Simulation summary

gas-phase dissociation Mo(MeCp)(CO)2⁻ → Mo(MeCp)(CO)⁻ + CO by ωB97M-V//ωB97X-D3(BJ) (remark: not checked against measurements; a ground state's spin is unsure) → dissociation energy at 0 K 2.74 eV
SnF3(OH)⁺ → OH⁺ + SnF3 (gas phase) by ωB97M-V//ωB97X-D3(BJ) (remark: not checked against measurements) → dissociation energy at 0 K 4.50 eV
the gas-phase dissociation AlH2(SH)⁺ → AlH(SH)⁺ + H by ωB97M-V//ωB97X-D3(BJ) (remark: not checked against measurements) → dissociation energy at 0 K 0.92 eV
the gas-phase dissociation HfF(NH2)⁺ → HfF + NH2⁺ by ωB97M-V//ωB97X-D3(BJ) (remark: not checked against measurements) → dissociation energy at 0 K 8.49 eV
gas-phase dissociation Nb(NEt2)3⁺ (rearranged) → Nb(NEt2)2 + NEt2⁺ (rearranged) by ωB97M-V//ωB97X-D3(BJ) (remark: not checked against measurements) → dissociation energy at 0 K 3.54 eV
the gas-phase dissociation TiOI2⁺ (rearranged) → TiI2⁺ + O by ωB97M-V//ωB97X-D3(BJ) (remark: not checked against measurements; unsure, as CCSD(T) disagrees) → dissociation energy at 0 K 4.83 eV
gas-phase elimination of atomic chlorine from AgCl(C2H4)⁺ yielding Ag(C2H4)⁺ by ωB97M-V//ωB97X-D3(BJ) (remark: not checked against measurements) → dissociation energy at 0 K 0.75 eV
gas-phase dissociation InMe2(dmae)⁺ → InMe(dmae)⁺ + CH3, dmae: 2-dimethylaminoethoxo by ωB97M-V//ωB97X-D3(BJ) (remark: not checked against measurements) → dissociation energy at 0 K 0.48 eV
gas-phase dissociation MoCl(PMe3)2⁻ → Mo(PMe3)2⁻ + Cl by ωB97M-V//ωB97X-D3(BJ) (remark: not checked against measurements; a ground state's spin is unsure) → dissociation energy at 0 K 5.67 eV
Pt⁺ + H dissociation channel of isolated PtH⁺ by ωB97M-V//ωB97X-D3(BJ) (remark: not checked against measurements; includes a large, rough spin-orbit shift; spin-contaminated; the ion may have a lower form) → dissociation energy at 0 K 2.78 eV
the gas-phase dissociation Si3H8⁻ → Si2H5 + SiH3⁻ by ωB97M-V//ωB97X-D3(BJ) (remark: not checked against measurements; the ion is at best metastable) → dissociation energy at 0 K 1.64 eV
gas-phase reaction GeF(NH2)3⁻ → Ge(NH2)3⁻ + F by ωB97M-V//ωB97X-D3(BJ) (remark: not checked against measurements; the ion is at best metastable) → dissociation energy at 0 K 3.62 eV
the gas-phase dissociation POCl⁻ → PO⁻ + Cl by ωB97M-V//ωB97X-D3(BJ) (remark: not checked against measurements) → dissociation energy at 0 K 4.06 eV
gas-phase dissociation ZrCl2(OiPr)⁻ → ZrCl(OiPr) + Cl⁻ by ωB97M-V//ωB97X-D3(BJ) (remark: not checked against measurements; a ground state's spin is unsure) → dissociation energy at 0 K 2.79 eV
gas-phase dissociation Zr(NMe2)2(OH)⁻ → Zr(NMe2)(OH)⁻ + NMe2 by ωB97M-V//ωB97X-D3(BJ) (remark: not checked against measurements) → dissociation energy at 0 K 3.59 eV
the gas-phase dissociation Mo(NH2)3⁻ → Mo(NH2)2 + NH2⁻ by ωB97M-V//ωB97X-D3(BJ) (remark: not checked against measurements) → dissociation energy at 0 K 3.21 eV
gas-phase dissociation Mo(cod)(CO)2⁺ → Mo(cod)(CO) + CO⁺, cod: 1,5-cyclooctadiene by ωB97M-V//ωB97X-D3(BJ) (remark: not checked against measurements) → dissociation energy at 0 K 9.79 eV
the gas-phase dissociation ZrCl(OMe)⁺ → Zr(OMe) + Cl⁺ by ωB97M-V//ωB97X-D3(BJ) (remark: not checked against measurements) → dissociation energy at 0 K 11.66 eV
the gas-phase dissociation BCl2(NEtMe)⁺ → BCl2 + NEtMe⁺ (rearranged) by ωB97M-V//ωB97X-D3(BJ) (remark: not checked against measurements) → dissociation energy at 0 K 1.61 eV
reaction NbO(NH2)3⁺(g) → NbO(NH2)2⁺(g) + NH2(g) by ωB97M-V//ωB97X-D3(BJ) (remark: not checked against measurements) → dissociation energy at 0 K 2.26 eV
anion dissociation (MoCl3Br2⁻ → MoCl3Br + Br⁻, gas phase) by ωB97M-V//ωB97X-D3(BJ) (remark: not checked against measurements) → dissociation energy at 0 K 2.22 eV
gas-phase elimination of atomic bromine from MoBr3⁺ yielding MoBr2⁺ by ωB97M-V//ωB97X-D3(BJ) (remark: not checked against measurements) → dissociation energy at 0 K 2.89 eV
anion dissociation (FeH2(CO)⁻ → FeH(CO) + H⁻, gas phase) by ωB97M-V//ωB97X-D3(BJ) (remark: not checked against measurements) → dissociation energy at 0 K 2.83 eV
dissociation of rearranged CHF2O⁺ into HCOF and F⁺ in the gas phase, parent molecule: difluoromethoxy radical by ωB97M-V//ωB97X-D3(BJ) (remark: not checked against measurements) → dissociation energy at 0 K 11.28 eV